Calculated properties

r2SCAN gives ordered In0.2Al0.8P (space group Imm2) a harmonic mean of the directional hole effective masses of 0.467 m₀.
r2SCAN50 predicts that K2Na2MgZn3P4 (space group Fmm2) has a calculated energy gap of 3.76 eV.